RPBE//rev-vdW-DF2 run on an adlayer of atomic N on Si-terminated MnP-type RhSi(011) (axes b < a < c), 1.58 nm² cell (remark: not checked against measurements; the surface itself rearranges) finished: E_f per adsorbate at 10.1 nm⁻² (average, referenced to N2(g)) = 0.94 eV
rev-vdW-DF2 run on (CH3)3CN adsorbed on Mo(110), 1.75 nm² cell (remark: not checked against measurements; the surface itself rearranges; a forced packing, past saturation) finished: E_f/adsorbate (mean) at 4.6 per nm², gas references CH4, NH3 and H2 = 1.90 eV, E_f/adsorbate (mean) at 5.1 per nm², gas references CH4, NH3 and H2 = 2.49 eV